Computed values

HSE gives In1 Sb3 Te6 [P21/m] a calculated energy band gap of 0.34 eV.

GGA-PBEsol gives a (11-24)-oriented In1 La2 surface [P63/mmc] a work function φ of 3.11 eV.

r²SCAN predicts that As2 Cu1 Yb1 [P4/nmm] has a theoretical density of 8.68 g/cc, an energy relative to competing phases of -24 meV/atom, a cohesive energy of 3.70 eV/atom and a DOS(EF) of 0.79 per eV per atom.

r²SCAN predicts that ordered CuAlTe0.5S1.5 [C2] (temperature: 600, carriers: holes, doping: 19) has a longitudinal modulus used as AMSET input of 123 GPa.